* a shorted capacitor of polar (Pca21) Hf0.5Zr0.5O2 (001) between Mo(110) electrodes, 8 cation planes thick, ordered alloy, bcc Mo strained to fit the film, abrupt single-domain model, polarization counted from cubic fluorite, with Ta in place of all the outermost cations and 1/2 O added for each outermost cation at its top interface: TASK on r2SCAN+rVV10 geometries (remark: not checked against measurements) difference in electron barrier height averaged over both contacts (upward minus downward polarisation) -0.33 eV
* tetragonal (P4mm) KNbO$_{3}$(001) sandwiched between short-circuited Al(001) electrodes, 16 cation planes thick, ending in NbO2 below and KO above, fcc Al strained to fit the film, abrupt single-domain model: TASK on r2SCAN+rVV10 geometries (remark: not checked against measurements; an electrode reconstructed; sensitive to the k-mesh; carriers spilled into the film in r2SCAN+rVV10, so barriers and fields reflect a pinned band edge, not the interface) difference in electron barrier height averaged over both contacts (upward minus downward polarisation) -0.14 eV
* a shorted capacitor of polar (Pca21) Hf0.5Zr0.5O2 (001) between W(110) electrodes, 8 cation planes thick, ordered alloy, bcc W strained to fit the film, abrupt single-domain model, polarization counted from cubic fluorite, with 1 O removed for each outermost cation at its top interface: RPBE on r2SCAN+rVV10 geometries (remark: not checked against measurements) difference in electron barrier height averaged over both contacts (upward minus downward polarisation) -0.72 eV, areal energy difference ΔE/A (polarised up minus polarised down) 0.50 J m⁻²
* FE PbTiO$_{3}$ (tetragonal, P4mm, (001) orientation) between the Ir-terminated faces of two IrAl(001) electrodes shorted together, 16 cation planes thick, ending in TiO2 below and PbO above, CsCl-type IrAl strained to fit the film, abrupt single-domain model: RPBE on r2SCAN+rVV10 geometries (remark: not checked against measurements; the electrode is strained by up to 8.3%; carriers spilled into the film in r2SCAN+rVV10, so barriers and fields reflect a pinned band edge, not the interface) difference in electron barrier height averaged over both contacts (upward minus downward polarisation) 0.47 eV
* a shorted capacitor of wurtzite Al0.67Sc0.33N (0001) between Ti-ended TiN(111) electrodes, 8 cation planes thick, ordered alloy with zigzag chains of the rarer cation, rock-salt TiN strained to fit the film, abrupt single-domain model, with 2/3 N added for each outermost cation at its top interface: RPBE on r2SCAN+rVV10 geometries (remark: not checked against measurements; the electrode is strained by up to 5.6%; an electrode reconstructed) difference in electron barrier height averaged over both contacts (upward minus downward polarisation) -0.56 eV, areal energy difference ΔE/A (polarised up minus polarised down) -0.95 J m⁻²
* a shorted capacitor of wurtzite Al0.67Sc0.33N (0001) between Pt(111) electrodes, 8 cation planes thick, ordered alloy with zigzag chains of the rarer cation, fcc Pt strained to fit the film, abrupt single-domain model, with 1/3 N added for each outermost cation at its top interface: r2SCAN+rVV10 (remark: not checked against measurements) difference in electron barrier height averaged over both contacts (upward minus downward polarisation) -0.20 eV, areal energy difference ΔE/A (polarised up minus polarised down) -0.39 J m⁻², voltage on the top electrode that equalizes the depths of the two ferroelectric wells, to first order 0.18 V
* wurtzite Al$_{0.67}$Sc$_{0.33}$N(0001) thin-film capacitor with its top and bottom Al(111) electrodes shorted together, 8 cation planes thick, ordered alloy with zigzag chains of the rarer cation, fcc Al strained to fit the film, abrupt single-domain model, with 1 N added for each outermost cation at its top interface: PBEsol on r2SCAN+rVV10 geometries (remark: not checked against measurements; an electrode reconstructed; a band edge is near the Fermi level in r2SCAN+rVV10, so carriers may spill into the film) difference in electron barrier height averaged over both contacts (upward minus downward polarisation) -0.78 eV
* a shorted capacitor of polar (Pca21) Hf0.5Zr0.5O2 (001) between Ti-ended TiN(111) electrodes, 8 cation planes thick, ordered alloy, rock-salt TiN strained to fit the film, abrupt single-domain model, polarization counted from cubic fluorite, with Ti in place of all the outermost cations at its top interface: LDA on r2SCAN+rVV10 geometries (remark: not checked against measurements; sensitive to spin) difference in electron barrier height averaged over both contacts (upward minus downward polarisation) -0.09 eV
* wurtzite Al$_{0.67}$Sc$_{0.33}$N(0001) thin-film capacitor with its top and bottom Mo(110) electrodes shorted together, 8 cation planes thick, ordered alloy with zigzag chains of the rarer cation, bcc Mo strained to fit the film, abrupt single-domain model, with 2/3 N added for each outermost cation at its top interface: LDA on r2SCAN+rVV10 geometries (remark: not checked against measurements; an electrode reconstructed) difference in electron barrier height averaged over both contacts (upward minus downward polarisation) -0.18 eV, areal energy difference ΔE/A (polarised up minus polarised down) -1.35 J m⁻²
* a shorted capacitor of tetragonal (P4mm) PbTiO3 (001) between Pt(001) electrodes, 17 cation planes thick, ending in TiO2, fcc Pt strained to fit the film, abrupt single-domain model, with Sn in place of all the outermost cations at its top interface: RPBE on r2SCAN+rVV10 geometries (remark: not checked against measurements; carriers spilled into the film in r2SCAN+rVV10, so barriers and fields reflect a pinned band edge, not the interface) difference in electron barrier height averaged over both contacts (upward minus downward polarisation) 1.11 eV
* P4mm BaTiO$_{3}$(001) slab between two SrO-terminated SrRuO$_{3}$(001) electrodes held at the same potential, 17 cation planes thick, ending in TiO2, cubic perovskite SrRuO3 strained to fit the film, abrupt single-domain model, with Zr in place of all the outermost cations at its top interface: PBEsol on r2SCAN+rVV10 geometries (remark: not checked against measurements; a band edge is near the Fermi level in r2SCAN+rVV10, so carriers may spill into the film) difference in electron barrier height averaged over both contacts (upward minus downward polarisation) 0.30 eV
* P4mm PbTiO$_{3}$(001) slab between two SrO-terminated SrRuO$_{3}$(001) electrodes held at the same potential, 17 cation planes thick, ending in TiO2, cubic perovskite SrRuO3 strained to fit the film, abrupt single-domain model, with Sn in place of all the outermost cations at its top interface: LDA on r2SCAN+rVV10 geometries (remark: not checked against measurements; sensitive to spin; a band edge is near the Fermi level in r2SCAN+rVV10, so carriers may spill into the film; carriers spilled into the film in r2SCAN+rVV10, so barriers and fields reflect a pinned band edge, not the interface) difference in electron barrier height averaged over both contacts (upward minus downward polarisation) 0.03 eV